According to DFT (PBEsol), Ru$_2$Pt (space group C2/m) (strained +4.5% in shear between [001] and [010]) has a near-Fermi-level density of states (DOS, window half-width ≈ 0.2 eV) of 0.937 states/eV per atom, a strain-induced change in total energy of 12.72 meV per atom and a shear component of the stress tensor of 6.532 GPa. At the DFT (PBE) level, GeSb2SeTe3 (space group R3m) (-1.6% biaxial strain in the (0001) plane) (remark: doubtful) shows a near-Fermi-level density of states (DOS, window half-width ≈ 0.2 eV) of 0.251 states/eV per atom. At the DFT (PBEsol) level, Sr$_2$Cu$_3$O$_5$ (space group Immm) shows a near-Fermi-level density of states (DOS, window half-width ≈ 0.2 eV) of 0.486 states/eV per atom. According to DFT (PBEsol), TaZrCN (space group R3m) has a near-Fermi-level density of states (DOS, window half-width ≈ 0.2 eV) of 0.296 states/eV per atom and a ⟨v$_F$⟩ of 7.628 10⁵ m/s. At the DFT (LDA) level, purple plague (AuAl$_2$) (P = 12 GPa) shows a near-Fermi-level density of states (DOS, window half-width ≈ 0.2 eV) of 0.289 states/eV per atom and a ⟨v$_F$⟩ of 10.95 10⁵ m/s. According to WC, CuAu$_3$ (space group Pm-3m) (at the lattice parameters of LiAu$_3$) (remark: doubtful) has a near-Fermi-level density of states (DOS, window half-width ≈ 0.2 eV) of 0.252 states/eV per atom and a ⟨v$_F$⟩ of 9.322 10⁵ m/s. At the optB88-vdW level, SnSi$_4$C$_2$Ge$_3$ (space group Cm) ([001] axis strained uniaxially by -2%) shows a near-Fermi-level density of states (DOS, window half-width ≈ 0.2 eV) of 0.055 states/eV per atom. According to DFT (r2SCAN), LiCdH$_2$ (space group P4/mmm) (P = 5 GPa) has a near-Fermi-level density of states (DOS, window half-width ≈ 0.2 eV) of 0.155 states/eV per atom and a ⟨v$_F$⟩ of 9.542 10⁵ m/s. According to WC, HfZr$_2$VN$_4$ (space group P4mm) has a near-Fermi-level density of states (DOS, window half-width ≈ 0.2 eV) of 0.513 states/eV per atom, a spin polarization near the Fermi level of 31.93 % and a largest single-site spin moment (m$_{max}$) of 1.381 μ_B. According to WC, LuPdGa$_2$ (space group Cmmm) (at the lattice parameters of LaPdGa$_2$) has a near-Fermi-level density of states (DOS, window half-width ≈ 0.2 eV) of 0.501 states/eV per atom. According to DFT (PBEsol), IrNiCu4Ga4 (space group P4mm) (-2.25% uniaxial strain along [001]) has a near-Fermi-level density of states (DOS, window half-width ≈ 0.2 eV) of 0.452 states/eV per atom, a strain-induced change in total energy of 0.919 meV per atom and a uniaxial normal stress (compression negative) of -1.184 GPa. According to DFT (LDA), NaZn2Al2 (space group I4/mmm) (+2.4% shear strain between [001] and [110]) has a near-Fermi-level density of states (DOS, window half-width ≈ 0.2 eV) of 0.370 states/eV per atom, a strain-induced change in total energy of 1.135 meV per atom and a shear component of the stress tensor of 0.759 GPa. At the r²SCAN+D3(BJ) level, HgGeF$_6$ (space group P4/mmm) shows a near-Fermi-level density of states (DOS, window half-width ≈ 0.2 eV) of 0.104 states/eV per atom. According to DFT (PBEsol), Ga$_4$NPAs$_2$ (space group P-42m) (P = 2 GPa) (remark: doubtful) has a near-Fermi-level density of states (DOS, window half-width ≈ 0.2 eV) of 0.062 states/eV per atom. According to WC, Mn6InGaC2 (space group P4/mmm) has a near-Fermi-level density of states (DOS, window half-width ≈ 0.2 eV) of 0.835 states/eV per atom, a spin polarization near the Fermi level of -31.40 % and a largest single-site spin moment (m$_{max}$) of 2.677 μ_B. At the PW91+SOC level, TiMo (space group Cmmm) shows a near-Fermi-level density of states (DOS, window half-width ≈ 0.2 eV) of 1.214 states/eV per atom and a ⟨v$_F$⟩ of 4.350 10⁵ m/s. According to optB86b-vdW, NbZrN$_2$ (space group P4/mmm) (remark: doubtful: the k-mesh, or the interpolation on it, may be too coarse) has a near-Fermi-level density of states (DOS, window half-width ≈ 0.2 eV) of 0.453 states/eV per atom and a ⟨v$_F$⟩ of 8.047 10⁵ m/s. According to AM05, delta-WN (space group P-6m2) (-1.6% uniaxial strain along [1-100]) has a near-Fermi-level density of states (DOS, window half-width ≈ 0.2 eV) of 0.515 states/eV per atom and a ⟨v$_F$⟩ of 7.076 10⁵ m/s. According to SCAN, Zr$_6$CN$_3$ (space group R3) (-4.5% isotropic strain within the (0001) plane) has a near-Fermi-level density of states (DOS, window half-width ≈ 0.2 eV) of 0.607 states/eV per atom. According to GFN1-xTB (tight binding), SnSi4CGe4 (space group Cm) (-0.8% biaxial strain in the (001) plane) has a near-Fermi-level density of states (DOS, window half-width ≈ 0.2 eV) of 0.096 states/eV per atom. According to RPBE+D3, Li$_2$AuAgSn$_2$ (space group P-6m2) (-2% isotropic strain within the (0001) plane) has a near-Fermi-level density of states (DOS, window half-width ≈ 0.2 eV) of 0.272 states/eV per atom, a strain-induced change in total energy of 8.718 meV per atom and a mean in-plane stress σ$_∥$ (positive = tensile) of -3.644 GPa. At the LAK level, ordered CoSi$_{0.5}$Ge$_{0.5}$ (space group Pmc2$_1$) shows a near-Fermi-level density of states (DOS, window half-width ≈ 0.2 eV) of 0.597 states/eV per atom. According to DFT (PBE), a sheet of TiMo2Se6 (on the lattice of TiMo2S6) has a near-Fermi-level density of states (DOS, window half-width ≈ 0.2 eV) of 0.374 states/eV per atom. According to DFT (LDA), an isolated sheet of MoReS$_4$ (+0.5% uniaxial strain along the shortest lattice vector) has a near-Fermi-level density of states (DOS, window half-width ≈ 0.2 eV) of 0.514 states/eV per atom. According to DFT (LDA), Ca3AuN (space group Pm-3m) has a near-Fermi-level density of states (DOS, window half-width ≈ 0.2 eV) of 0.507 states/eV per atom. At the DFT (PBEsol) level, FeCo3 (space group P4/mmm) (+1% biaxial strain in the (001) plane) shows a near-Fermi-level density of states (DOS, window half-width ≈ 0.2 eV) of 1.075 states/eV per atom, a ⟨v$_F$⟩ of 3.255 10⁵ m/s, a spin polarization near the Fermi level of -59.19 %, a largest single-site spin moment (m$_{max}$) of 2.452 μ_B, a strain-induced change in total energy of 1.661 meV per atom and a mean in-plane stress σ$_∥$ (positive = tensile) of 2.376 GPa. According to DFT (PBE), an isolated sheet of TiVZrS$_6$ has a near-Fermi-level density of states (DOS, window half-width ≈ 0.2 eV) of 0.469 states/eV per atom, a spin polarization near the Fermi level of 60.74 % and a largest single-site spin moment (m$_{max}$) of 0.786 μ_B. At the DFT (PBEsol) level, TaW$_2$N$_3$ (space group Amm2) (+1.5% isotropic strain within the (100) plane) shows a near-Fermi-level density of states (DOS, window half-width ≈ 0.2 eV) of 0.464 states/eV per atom, a strain-induced change in total energy of 10.27 meV per atom and a mean in-plane stress σ$_∥$ (positive = tensile) of 10.42 GPa. According to RPBE, B2 IrAl (space group Pm-3m) (remark: doubtful) has a near-Fermi-level density of states (DOS, window half-width ≈ 0.2 eV) of 0.251 states/eV per atom. At the DFT (PBEsol) level, a 2D form of ReMo2WSe8 (at the lattice parameters of WMo2ReS8) shows a near-Fermi-level density of states (DOS, window half-width ≈ 0.2 eV) of 0.466 states/eV per atom. According to DFT (LDA), Ti$_2$AlN MAX phase (+0.5% isotropic strain within the (10-10) plane) has a near-Fermi-level density of states (DOS, window half-width ≈ 0.2 eV) of 0.462 states/eV per atom. According to DFT (r2SCAN), RbLiAu2 (space group P4/mmm) has a near-Fermi-level density of states (DOS, window half-width ≈ 0.2 eV) of 0.172 states/eV per atom.